one chlorine atom introduced into the amorphous Ta₄N structure, mean over cells, at the highest saddle of the easiest endless path | r²SCAN (remark: a learned potential made the glass) | shortest Cl–host distance 2.34 angstrom | coordination of Cl 5.3